DFT results

Sn3Tl2O7 in P-1 by DD-r2SCANH with spin-orbit coupling → computed band gap 3.77 eV
SnRu2Th2C in Immm by r2SCAN meta-GGA → energy of formation -0.44 eV per atom